With r²SCAN+rVV10, we obtain for Mg/Sb co-substituted anatase TiO2 with 1 Mg and 2 Sb on the Ti sublattice per 16 f.u. (lowest arrangement found, stress-free, space group C2) (remark: not checked against measurements) an effective coordination number of Ti of 5.9, a largest displacement of Ti from its ideal site of 0.09 Å, a mean bond length of Mg of 2.047 Å, a shortest bond of Mg of 2.016 Å, an effective coordination number of Mg of 5.9 and a largest displacement of Mg from its ideal site of 0.02 Å. With LAK on r²SCAN geometries, we obtain for an O atom (bonded to 3 Ga; 3.07 Å from the defect) at interstitial H (charge -1; as H on metal; nearest metals Ga at 1.5 Å, Ga at 2.6 Å, Ga at 3.4 Å, Ga at 3.4 Å and Ga at 3.5 Å) in am-Ga2O3 (remark: such values missed their lab check; a learned potential made the glass; usually not the lowest form at this charge) a quadrupole coupling C_Q of ¹⁷O of 5.75 MHz. With HSEsol, we obtain for Ca on La's site next to Ca on La's site in rhombohedral LaAlO3 (R-3c) (in its lowest form at each charge) (remark: rough, as the host's stress is far from linear; not checked against measurements) a pressure coefficient of the transition level's height above the valence band (0/-1) of -20 meV/GPa and a pressure coefficient of the transition level's depth below the conduction band (0/-1) of 9 meV/GPa. Calculations on one impact of a neutral 50 eV Ar atom on hydroxylated α-Al2O3(0001), with 15.3 bridging OH per nm² (incident along the normal, on a line that passes 1.44 Å from H 0.8 Å above the top and 0.95 Å from O at the top, slab at 0 K, depths below the host's highest atom, negative above it) with r²SCAN molecular dynamics (remark: one trajectory, not a mean) yield a depth of the projectile (at 0.8 fs) of -3.42 Å, a depth of the projectile (at 5 fs) of -2.77 Å, a depth of the projectile (at 9.2 fs) of -2.12 Å, a depth of the projectile (at 13.4 fs) of -1.49 Å, a depth of the projectile (at 17.8 fs) of -0.89 Å and a depth of the projectile (at 18.7 fs) of -0.78 Å. With HSE06-D3(BJ)//r²SCAN+rVV10, we obtain for the etch step (*Ge)2GeBr2 + HCl(g) → (*Ge)GeBr2Cl + *GeH (HCl breaking the Ge-Ge back bond; once the site has reacted with 1 Br2) on (2×1) Ge(100) with one bromine atom chemisorbed on each atom of the surface dimers (1.28 nm² cell) (remark: includes the strain of a crowded layer; its k-points omit Γ, so the gap may be too wide; one ligand starts as a bridge to another atom) a calculated gap of the thin slab with its surface states (before the step) of 1.41 eV, a highest occupied level of the slab (before the step, relative to vacuum) of -6.20 eV and a lowest unoccupied level of the slab (before the step, relative to vacuum) of -4.79 eV. With DD-r²SCAN, we obtain for a pair made of sulfur incorporated on the oxygen sublattice and strontium incorporated on the hafnium sublattice in monoclinic HfO2 (in its lowest form at each charge) (remark: not checked against measurements) a lowest principal value of the elastic dipole (positive if it expands the crystal) (charge +2, Fermi level at the valence band top) of 16.9 eV, a middle principal value of the elastic dipole (positive if it expands the crystal) (charge +2, Fermi level at the valence band top) of 26.9 eV and a highest principal value of the elastic dipole (positive if it expands the crystal) (charge +2, Fermi level at the valence band top) of 31.7 eV. With RPBE//rev-vdW-DF2, we obtain for HfH(NH)Cl adsorbed on the Hf/N-terminated HfN(100) surface (remark: the same calculation in rev-vdW-DF2 missed its lab check) a formation energy (against Hf(s), HCl(g), NH3(g) and H2(g)) of -3.20 eV. Calculations on the recoil ejection of H from the surface of β-phase Si3N4(0001) with F at 6.0 per nm² and NH at 6.0 per nm² (kick 25° from the outward normal at a random open azimuth to the H atom, which has 1 H-N bond to the surface and lies 0.45 Å below the highest atom, 1.50 nm² cell at 0 K, one trajectory after a recoil of 5.845 eV) with r²SCAN molecular dynamics yield a rise of the H (at 2.02 fs) of 0.55 Å, a rise of the H (at 5.49 fs) of 1.04 Å, a rise of the H (at 42.12 fs) of 1.52 Å, a rise of the H (at 49.06 fs) of 2.05 Å, a rise of the H (at 54.45 fs) of 2.51 Å and a rise of the H (at 60.73 fs) of 3.03 Å. With rev-vdW-DF2, we obtain for the band of the Si-O stretch of O bonded to Si and Zr (one mode per cell) at the reacting site after the step O-SiMe3* + ZrCp(NMe2)3 → O-Zr(C5H5)(NMe2)2* + SiMe3(NMe2) (earlier: SiMe3(NMe2) binds at O-H and loses NMe2 as HNMe2) on α-cristobalite SiO2(101) surface with 4.9 single silanol groups per nm² (1.6 nm² cell) (remark: the product may have lower forms) a mean length of the stretching bonds of 1.610 Å. Calculations on the reaction Ir(hfac)(CO)2(g) + 3/4 AlH3(N(CH3)3)(g) → Ir(s) + 3/4 AlH2(hfac)(g) + 1/2 CF3CHO(g) + 3/4 N(CH3)3(g) + 1/8 C2H4(g) + 2 CO(g) (hfac: hexafluoroacetylacetonate) with RPBE//rev-vdW-DF2 (remark: this method missed its lab check, putting depositions too far uphill) yield an electronic reaction energy of 0.54 eV, a reaction free energy with each gas at 1 bar (200 °C) of -1.36 eV, a reaction free energy with each gas at 1 bar (300 °C) of -1.73 eV and a reaction free energy with each gas at 1 bar (400 °C) of -2.09 eV. With DFT (PBEsol), we obtain for a (111)-oriented rock-salt SrO/BaO superlattice (2 and 2 cation planes in turn, stress-free, space group R-3m, pseudocubic axes a ≤ b ≤ c, single domain at 0 K and fixed strain) (remark: not checked against measurements) a permittivity between fields of ±1 MV/cm (normal to the layers) of 35.7, a polarization induced by 1 MV/cm (normal to the layers) of 3.07 μC/cm² and an energy density stored at 1 MV/cm (normal to the layers) of 1.53 J/cm³. Calculations on gaseous Y(NH2)3 (name: triamidoyttrium) with binary-encounter-Bethe (BEB) theory on G0W0 levels//ωB97X-D3(BJ) (remark: not checked against measurements) yield a peak total electron-impact ionization cross section of 14.2 Å² and an electron energy at the peak of the ionization cross section of 72 eV.